Simulation summary

At the LDA level, SnGeSi₁₄ [No. 160] shows a computed E_gap (HOMO-LUMO) of 0.000 eV.

At the PET-OMat-S (machine-learned potential) level, BiAu₃Ca₄ [No. 166] shows a stiffness matrix element C44 of 22.20 GPa, a highest Gamma-point phonon wavenumber of the calculated cell of 187.6 1/cm, a ν_H of 0.294, a polycrystalline P-wave velocity of 3.006 km/s, an aggregate shear-wave velocity V_S of 1.624 km/s and a Debye temperature from elastic wave velocities of 182.1 K.

At the vdW-DF-C09 level, Ga4AlIn3As4Sb4 [Cm] (remark: doubtful: it includes the strain energy of another functional's geometry) shows an alloy formation enthalpy from the P2/m parent compounds GaAlAsSb and GaInAsSb of 0.982 meV per atom.

According to PBEsol+D3(BJ), a (11-20)-oriented Mg₄SeTe₃ surface [No. 160] (t_film = 6.7 Å) has a VBM depth below vacuum of 5.62 eV.